Computed values

| compound | space group | system | theory | remark | result | measured |
|---|---|---|---|---|---|---|
| CaMg8Hg3Zn4S16(114) surface | I-4m2 | - | DFT-r2SCAN | - | surface energy 0.54 J/m² | - |
| Cu16Cd7GeSi8S32(100) surface | Cm | - | DFT-r2SCAN | - | surface energy 0.25 J/m² | - |
| ordered BeSnAs1.5P0.5 | C2 | - | DD-RSH-CAM with spin-orbit coupling | - | calculated band gap 1.28 eV | - |
| Zr2CTe | P6_3/mmc | - | DFT (LDA) | - | net magnetic moment 0.00 μB per atom | - |
| CdSnGeAsP | P1 | (110) surface | DFT-r2SCAN | - | surface energy 0.61 J/m² | - |
| Li-Ca-Pt compound Li2CaPt3 | P6/mmm | (11-21) surface | DFT-r2SCAN | - | work function 3.71 eV | - |
| stannite Ag2CdGeSe4 | I-42m | - | r2SCAN+rVV10 | - | calculated band gap 0.26 eV | - |
| Heusler Ir2MnGa(111) surface | - | - | DFT-r2SCAN | - | work function 4.87 eV | - |
| Cu2CdSnTe2S2 | Fmm2 | - | the study of doping limits (r2SCAN+rVV10, against HSE06's band edges) | - | n-type doping limit below the conduction-band bottom 0.17 eV; p-type doping limit above the valence-band top -0.10 eV; lower doping limit -0.10 eV | - |
| Ti-Pt compound TiPt2 | Immm | - | DFT-r2SCAN | - | density 15.90 g/cm³; energy above competing phases 43 meV/atom; cohesive energy 6.29 eV/atom; states at Fermi level 0.57 per eV per atom | - |
| iron aluminum silicide Fe3Al2Si3 | P-1 | interstitial N atom | a hydrogen-like model (on r2SCAN's band mass) | a hydrogen-like estimate | defect's acceptor level, above the valence-band top 0.00 eV; defect's deepest level, from the nearer band edge 0.00 eV | - |
| chromium vanadium oxide CrVO3 | R3c | - | r2SCAN+U+rVV10 | the magnetic order is undecided | net magnetic moment 0.00 μB per atom | - |
| Ti-Fe-Ga compound Ti16Fe31Ga16 | I-43m | nonmagnetic calculation | DFT-r2SCAN | - | volume 12.2 Å³ per atom | - |
| bismuth antimonide Bi3Sb | R3m | (11-20) surface | r2SCAN+D4 | perhaps lowered by a distortion | surface energy 0.53 J/m² | - |
| PdAlSn | F-43m | (111) surface | DFT-r2SCAN | - | surface energy 0.99 J/m² | - |
| thorium zirconium silicide Th2Zr3Si4 | P2_1/c | - | DFT-r2SCAN | - | volume 21.1 Å³ per atom | - |
| rhombohedral BiAlO3 | - | - | a fit to the RPA's screening (on r2SCAN's bands) | - | inverse range of the screening 1.42 Å⁻¹ | - |
| magnesium bismuth antimonide Mg3BiSb | P3m1 | - | r2SCAN+rVV10 | - | shear modulus 19 GPa; Young's modulus 51 GPa | - |
| ordered Sr2Hg0.125Zn0.875P2 | P1 | - | HSEsol | - | calculated band gap with spin-orbit coupling 1.47 eV; density 4.29 g/cm³; energy above competing phases -3 meV/atom | - |
| Li-Pd-Cu compound LiPdCu | P4mm | (001) surface, sites: 1 | RPA, on RPBE's structures | relaxed again to a volume 8% larger than its try's | adsorption energy of OH in the RPA -1.24 eV | - |
| magnesium aluminum oxide Mg3Al14O24 | Cm | - | derived from HSE06, and from the study of self-trapping (r2SCAN, with the carrier's self-interaction removed), with any spin-orbit correction | - | calculated band gap, with any spin-orbit shift, less the depth of the self-trapped hole's level 3.85 eV | - |
| zinc beryllium oxide ZnBeO2 | I-42d | - | derived from a search for surface states (r2SCAN) | may differ on a face or cut of like energy | share of the crystal's semilocal gap that the face keeps 97 % | - |
| GdVO4 | I41/amd | transition: Néel | HSE06 fit to orders, Monte Carlo | - | Néel temperature by the fit to orders in HSE06 2 K | Néel temperature 2.4 K (zircon type) |
| pyrite-type nickel disulfide | Pa-3 | - | DFT-r2SCAN | - | bulk modulus 94 GPa | bulk modulus 109 GPa (vaesite, linear P-V fit to 4 GPa, static compression) |